At the RPBE at r²SCAN's lattice level, Ge on Si's site next to interstitial N in diamond cubic Si (Fd-3m) (charge -1, C1 symmetry, local vibrational mode: the highest of 2, an asymmetric Si-N-Si stretch) shows a harmonic vibrational frequency (64-site supercell, single k-point) of 1125 1/cm. According to PBEsol at r²SCAN's lattice, C on Si's site in alpha-quartz SiO2 (P3221) (charge 0, C2 symmetry, local vibrational mode: the 3rd highest of 6, in a phonon gap) (remark: its lab check passed, but had no case like this) has a harmonic frequency ω of 968 1/cm. At the RPBE at r²SCAN's lattice level, the N_i-H_i complex in GaN (gallium(III) nitride) (charge 0, C1 symmetry, local vibrational mode: the highest of 8, mainly a stretch of N-H) shows a harmonic frequency ω of 3187 1/cm. According to r²SCAN+rVV10, a gain peak (mostly the antisymmetric N-H stretch of weakly hydrogen-bonded NH2 bonded to Si) in the infrared difference spectrum (after less before, reacting groups only, field normal to the surface, 20 cm-1 line width) of the step N-H* + Si(nPr)Cl3 → N-Si(nPr)Cl2* + HCl on (0001)-oriented β-Si3N4 with 6.0 NH2 and 6.0 NH surface species per nm² (computational cell 1.5 nm² in area) (remark: such values missed their lab check in r2SCAN+rVV10; the product may have lower forms) has a harmonic frequency ω of 3606 1/cm. At the RPBE at r²SCAN's lattice level, interstitial C in zinc-blende SiGe (F-43m) (an ordered alloy, charge -1, Cs symmetry, local vibrational mode: the 3rd highest of 3, mostly of atoms other than the defect's C) shows a harmonic vibrational frequency (64-site supercell, single k-point) of 480 1/cm. At the r²SCAN+rVV10 level, the band of the O-H stretch of hydrogen-bonded OH bonded to two Sn (6 modes per cell) on hydroxylated rutile SnO2(110), with 4.7 terminal OH and 4.7 bridging OH per nm² (computational cell 1.3 nm² in area) (remark: such values missed their lab check in r2SCAN+rVV10) shows an intensity-weighted harmonic frequency ΣI_iω_i/ΣI_i of 2949 1/cm and a harmonic frequency with H replaced by D of 2154 1/cm. According to ωB97X-D3(BJ), gaseous Ru(OH) (name: hydroxoruthenium) has a harmonic frequency ω_1 (of 3 modes, lowest first) of 591 1/cm, a harmonic frequency ω_2 (of 3 modes, lowest first) of 745 1/cm and a harmonic frequency ω_3 (of 3 modes, lowest first) of 3856 1/cm. At the r²SCAN+rVV10 level, the band of the Ge-N stretch of N bonded to two C and Ge (mixed with the skeletal bend at N bonded to two C and Ge; one mode per cell) at the reacting site after the step Ge-H* + SiMe3(NMe2) → Ge-NMe2* + SiHMe3 on Ge(100)-(2×1) with the dangling bond of each dimer atom saturated by H (computational cell 1.3 nm² in area) (remark: the product may have lower forms) shows a harmonic frequency ω of 564 1/cm and a harmonic frequency with H replaced by D of 515 1/cm. According to RPBE at r²SCAN's lattice, the Si_Zr-Nb_Zr complex in baddeleyite (zirconium oxide) (charge -1, C1 symmetry, local vibrational mode: the 2nd highest of 2, mainly a stretch of O-Si) (remark: its lab check passed, but had no case like this) has a harmonic frequency ω of 832 1/cm. According to ωB97X-D3(BJ), gaseous BrO2⁻ (singlet, anion of: bromine dioxide) has a harmonic frequency ω_1 (of 3 modes, lowest first) of 306 1/cm, a harmonic frequency ω_2 (of 3 modes, lowest first) of 763 1/cm and a harmonic frequency ω_3 (of 3 modes, lowest first) of 782 1/cm. According to ωB97X-D3(BJ), gaseous MgI2 (name: magnesium diiodide) has a harmonic frequency ω_1 (of 4 modes, lowest first) of 80 1/cm, a harmonic frequency ω_2 (of 4 modes, lowest first) of 82 1/cm, a harmonic frequency ω_3 (of 4 modes, lowest first) of 149 1/cm and a harmonic frequency ω_4 (of 4 modes, lowest first) of 492 1/cm. According to r²SCAN+rVV10, the band of the bend of OH bonded to three Zn (the lower in wavenumber of 2 such; one mode per cell) on hydroxylated (0001) surface of wurtzite ZnO with 5.6 bridging OH groups per nm² (computational cell 1.1 nm² in area) (remark: such values missed their lab check in r2SCAN+rVV10; the slab has an unscreened polarization field) has a harmonic frequency ω of 411 1/cm and a harmonic frequency with H replaced by D of 308 1/cm.